Computed values

Within PBE0-D3(BJ)//ωB97X-D3(BJ), the gas-phase dissociative ionization e⁻ + CrOF → CrF + O⁺ + 2 e⁻ (remark: not checked against measurements) is found to have a thermochemical threshold energy at 0 K of 18.63 eV.
Within PBEsol at r2SCAN's lattice, interstitial O paired with Ge incorporated on the Si sublattice in alpha-quartz silica (q = 0, point group C1) is found to have a bond length O-O (at the defect) of 1.473 Å.
a Si vacancy near the interface of HfO2 on Si(001) (3.1 Å into the Si from interface 1, the upper (001) face of Si against HfO2, at a site bonded to 4 Si) was studied in HSE06 (remark: one site in one model; the carrier is trapped on other atoms nearby; this method missed its lab check), where its isotropic Si-29 hyperfine coupling of the atom with the most spin (charge state +1) equals -654.1 MHz.
Within transition-state theory on optB88-vdW//r2SCAN+rVV10 (no better than guessing on published processes), the initial uptake of isopropoxodimethylaluminium with no inhibitor on bare Cu(111) versus amorphous SiO2 with 4.1 OH per nm² (precursor at 10 Pa) (remark: r2SCAN+rVV10 missed its lab check on sticking probabilities; first steps on ideal surfaces, not a film's selectivity; one patch of a glass that a learned potential made; the limits are for a further step that takes 1 s or no time; the reference surface relaxed to a lower form; the slab has a lower form; this approach missed its lab check on selectivity; uptake on Cu(111) may be too high; uptake on SiO2 may be too high) is found to have a lower limit of log10 of the uptake rate on Cu(111) over that on SiO2 (350 °C) of -1.3 and a upper limit of log10 of the uptake rate on Cu(111) over that on SiO2 (350 °C) of -0.2.
polar Pca2₁ HfO2 with cation-site fractions of 12.5% La and 6.25% W (zero stress, one Hf26La4W2O64 SQS supercell, coherent switching, oxygen moving across the cation planes, Pbcm pathway) was studied in r2SCAN+rVV10 (remark: this method missed its lab check; real films switch at far lower fields), where its intrinsic coercive field from the path's steepest slope (forward) equals 17.7 MV/cm and its intrinsic coercive field from the path's steepest slope (backward) equals 20.8 MV/cm.
Within RPBE on rescaled rev-vdW-DF2 geometries, a single substitutional B impurity in the surface plane of Ir(111) (optimized geometry has B off its nominal site) (remark: the same calculation in rev-vdW-DF2 missed its lab check on pure metals) is found to have a substitution energy (B taken from gaseous BH3 minus 3/2 H2, Ir returned to solid Ir) of 0.16 eV and a segregation energy (from the like site 4.4 Å deep, negative if this site is favored) of -0.57 eV.
Within RPBE//r2SCAN+rVV10, the reaction NH3(g) + CH3* → NH2* + CH4(g) (exchange with a surface group; the molecule's H atom bonds to the surface group's C atom, and the rest of the molecule stays on the surface) at a surface Ga atom on strained H/GaN(0001) (ε_∥ = +1.5%, H-covered away from the active site) (H adatoms at 0.75 per surface atom, one of them on an adjacent Ga, 1.08 nm² cell) (remark: not checked against measurements) is found to have an adsorption energy before reaction (negative if bound) of -1.13 eV, a reaction energy (from the separated reactants to the separated products) of -0.54 eV, a reaction energy (from the separated reactants to the adsorbed products, before desorption) of -0.04 eV and a desorption energy of the gaseous product of -0.50 eV.
Within HSE06, Ni incorporated on the Ti sublattice in anatase titanium dioxide (ground-state configuration in each charge state) (remark: an unsure charge correction; the supercell may bias an open shell's anisotropy; not checked against measurements) is found to have a change in formation energy at a hydrostatic volume change of +1.5% (charge -2, Fermi level at the valence band top) of -63 meV, a change in formation energy at +2% biaxial strain in the (001) plane (charge -2, Fermi level at the valence band top) of -357 meV and a change in formation energy at +1% strain under uniaxial stress along [100] (charge -2, Fermi level at the valence band top) of -66 meV.
Within r2SCAN-D4/SMD//B3LYP-D4, the NH3-aided reaction of Si(NHSiH3)2(OH)-NHSiH3 (SiN cluster model) with liquid water to break the Si-N bond (extra explicit waters: 3, etchant: 1 M, mechanism: associative, path: alternative to the lowest found) (remark: this method missed its lab check; ωB97M-V's Si-N barriers are far below those from measured etch rates) is found to have a Gibbs energy barrier at 25 °C (largest rise from the reactants or any minimum reached first) of 57.0 kJ/mol.
The reaction Si-C + H2 → Si-H + H-C of one molecule with one Si-C bond in amorphous Si28B24N54C8H10 cell representing SiBCN with 8 at.% H (attack on Si bonded to 3 N and 1 C, at one 1.82 Å bond chosen for a low-energy TS, the leaving C linked to 1 B and 2 Si with angles of 106° and 133° to that bond) was studied in r2SCAN on r2SCAN+rVV10 geometries (remark: the same calculation in r2SCAN+rVV10 missed its lab check on reaction energies; the glass is a bond-switching model; other bonds change too; this glass's gap and easiest reactions may be those of defects; the attacked bond doesn't fully break; counted from a lower form of the glass), where its reaction energy (from the free gas and the empty glass, negative if favourable) equals 0.39 eV.
Within r2SCAN+rVV10//rev-vdW-DF2, SiN(CH3)2 on the silicon-terminated (021) surface of C49-phase TiSi2 (lattice parameters a < c < b) (remark: the same calculation in rev-vdW-DF2 missed its lab check) is found to have a formation energy (against CH4(g), NH3(g), SiH4(g) and H2(g)) of 0.74 eV.
An inhibitor layer of (diethylamino)trimethylsilane (bound by SiMe3(NEt2) → SiC7H18N* + ½ H2) on pristine Cu(111) (1.48 nm² periodic slab, molecular surface concentration 0.7 nm⁻²) was studied in r2SCAN+rVV10 (remark: this layer may not form), where its fraction of the surface covered by the molecules' van der Waals spheres equals 0.35, its diameter of the widest opening equals 7.2 Å and its mean height of the molecules' top atoms above the surface equals 6.6 Å.
A neutral P atom on As's site in bare GaAs(111)A-(2×2) (1.66 nm² surface cell) was studied in r2SCAN+rVV10, where its Bader charge of the P atom (in the second atomic layer (a fourfold site)) equals -0.94 e, its Bader charge of the P atom (in the second atomic layer (a threefold site)) equals -0.76 e, its Bader charge of the P atom (in the fourth atomic layer) equals -0.90 e and its Bader charge of the P atom (in the sixth atomic layer) equals -0.90 e.
Within r2SCAN, a N vacancy paired with C incorporated on the N sublattice in boron nitride in F-43m, No. 216 (charge +2, atom: N with 4 B at 1.47 to 1.64 Å, 2.5 Å from the defect) is found to have a Bader charge of N (ground state) of -2.19 e and a change in the Bader charge of N (from the perfect crystal) of 0.00 e.
Within r2SCAN+rVV10//rev-vdW-DF2, cleavage of fluorine from surface-bound WF5, with WF4 and F both staying adsorbed, on tetragonal WSi2(112) terminated by silicon (remark: this method puts whole depositions too far uphill) is found to have a reaction energy (each species adsorbed separately) of -0.75 eV.
B on Si's site at the intrinsic stacking fault on (111) in SiC in F-43m (charge -1, relative to its site in the bulk on the polar fault's lower-energy side) was studied in HSE06 on r2SCAN geometries (VASP) (remark: not checked against measurements; uncertain by about 0.01 eV from the potential step across the fault), where its site energy (0.3 Å from the fault's middle towards the cation face, in hexagonal stacking) equals 0.130 eV, its site energy (2.2 Å from the fault's middle towards the anion face, in hexagonal stacking) equals 0.011 eV and its site energy (4.7 Å from the fault's middle towards the anion face, in cubic stacking) equals -0.009 eV.